Computed values

Q: What does r²SCAN give for the Y-Ru-Ir-Ga compound Y2RuIrGa [No. 44]?
A: The density of states at the Fermi energy is 0.52 per eV per atom.